Q: What does HSE06 at r²SCAN's lattice give for C on Si's site next to C on Si's site in 4H-SiC (P63mc) (4H polytype, charge +2, C1 symmetry) (remark: the structure may be metastable in r2SCAN; the structure changed as it relaxed; further local modes may be missing)?
A: The shortest C–C bond length at the defect is 1.475 Å and the mean distance from C to 3 C neighbours (for the defect's C with the longer distance to its nearest C) is 1.520 Å.